First-principles data

Si_Al near the a-Al2O3/a-SiO2 interface, d = 0.1 Å from interface 2 into a-Al2O3, local coordination 4 × O
functional: HSE06
remark: one site in one model
net spin moment (charge state -1): 0.00 μB
length of the Si atom's shortest bond, to O (charge state -1): 1.663 Å
intrinsic atomic orbital (IAO) charge of the Si atom (charge state -1): 1.51 e

α-Al2O3 (R-3c), C on O's site next to Si on Al's site, charge +2, spin 1/2, about C1 symmetry, nucleus: O with 4 Al at 1.86 to 2.12 Å, 2.53 Å from the atom with the most spin
functional: HSE06
principal ¹⁷O hyperfine value (smallest in size): -14.0 MHz
principal ¹⁷O hyperfine value (middle in size): -14.1 MHz
principal ¹⁷O hyperfine value (largest in size): -40.8 MHz
core-polarization part of the isotropic ¹⁷O hyperfine coupling: 6.88 MHz

SiO2(101) (α-cristobalite, 4.9 single silanols/nm²), band of the umbrella of CH3 bonded to Si (3 modes per cell) at the reacting site before the step O-SiMe3* + MgCp2 → O-Mg(C5H5)* + Si(C5H5)Me3 (earlier: SiMe3(NMe2) binds at O-H and loses NMe2 as HNMe2), slab model with a cell area of 1.6 nm²
functional: GGA-PBEsol
remark: not checked against measurements
infrared intensity (per cell, field normal to the surface): 19 km/mol

CH2 adsorbed on Mo(110) precovered with 3.6 PF3 per nm², 1.12 nm² cell
functional: rev-vdW-DF2
net Bader charge on the adsorbate: -0.72 e
work function change on adsorption: 0.10 eV
highest harmonic wavenumber of the adsorbate: 2942 cm-1

fluorinated monoclinic HfO2(001) surface bearing 7.6 bridging F/nm², after 3.8 O/nm² were each substituted by 2 F, in-plane supercell area: 1.05 nm2
functional: RPBE//r2SCAN+rVV10
remark: the starting surface has a lower form
shift of the vacuum level from the unmodified surface (against the potential deep in the slab): 1.25 eV

amorphous InGaZnO_x (In/Ga/Zn molar ratio 10/1/1), O atom (bonded to 3 In; 2.97 Å from the defect) at interstitial H (charge -1; as H on metal; nearest metals In at 1.8 Å, Ga at 2.3 Å, In at 2.9 Å, In at 2.9 Å and In at 3.7 Å)
functional: HSE06 on r2SCAN geometries
remark: such values missed their lab check; a learned potential made the glass; usually not the lowest form at this charge
quadrupole coupling C_Q of ¹⁷O: 4.72 MHz

fivefold site on the (100) surface of ScF3, ligand transfer F* + Si(CH3)3(NMe2) → NMe2* + SiF(CH3)3, which hands NMe2 to a top Sc atom (originally bonded to 5 F), in-plane supercell area: 1.62 nm2
functional: r2SCAN+rVV10
remark: this method missed its lab check on barriers
activation barrier (from the adsorbed state): 1.88 eV
transition-state energy (relative to the separated reactants): 0.10 eV
reverse barrier (from the adsorbed products): 0.63 eV

amorphous InGaZnO_x (In/Ga/Zn molar ratio 5/1/3), O atom (bonded to 1 Ga and 3 Zn; 3.14 Å from the defect) at an O vacancy (charge +2; the missing O was bonded to 1 In, 1 Ga and 1 Zn; nearest metals Ga at 1.8 Å, Zn at 2.1 Å, In at 2.4 Å, Zn at 3.3 Å and In at 3.4 Å)
functional: r²SCAN
remark: not checked against measurements; a learned potential made the glass; without the cell's charged background, about 0.2 eV higher per unit of positive charge; with the core hole its sign may differ
initial-state O 1s binding-energy shift (relative to its element's mean in the defect-free film): 0.16 eV
initial-state O 1s binding-energy shift (relative to the same atom without the defect): -0.18 eV

reaction Hf(N(CH3)2)2Cp(NH)* → Hf(N(CH3)2)2CpN* + H* on Hf/N-terminated HfN(100)
functional: rev-vdW-DF2
remark: this method missed its lab check
activation barrier from the adsorbed reactant: 2.10 eV

distorted, bare (100) slab of cubic TaN, O atom (bonded to C, and to Ta of the surface) of intact adsorbed CF3COOH, coverage 0.65 × 10¹⁴ cm⁻²
functional: r2SCAN+rVV10
remark: the thin slab distorts; the surface is metastable, as it has a lower form
bond length O-C: 1.40 Å
bond length O-Ta (to the surface): 2.03 Å
height above the adsorbate-free surface's top heavy atom: 1.4 Å

interstitial O in amorphous In-Ga-Zn oxide (In:Ga:Zn = 2:3:1), mean over sites
functional: HSE06 (relaxed in HSE06)
remark: a learned potential made the glass; not checked against measurements; it may sooner change its charge at some sites; a lower hop is often missed
lowest single-hop barrier (charge -2, the spare oxide ion moves on): 0.85 eV

bare β-Si3N4(0001) slab, etch step NF3(g) → 3 F (each on 1 Si) + N (on 1 N), with the surface's Si-N parted, and Si-N and Si-N formed (NF3 breaking its N-F bond), lateral cell size: 1.50 nm²
functional: r2SCAN+rVV10
remark: the surface is metastable, as it has a lower form
highest occupied level of the slab (before the step, relative to vacuum): -6.21 eV
lowest unoccupied level of the slab (before the step, relative to vacuum): -3.34 eV
change in the cell's outward dipole (with the products adsorbed, from the surface before the step): -0.25 e Å